Task: estimate the RPBE result for C at a vacancy of Pt near Pt on Al's site in Pt<sub>2</sub>Al<sub>3</sub> in P-3m1 (one Al(2d) atom replaced) (remark: not checked against measurements).
Answer: formation energy relative to that of off-center C on Al's site, at the 2d Al site -0.53 eV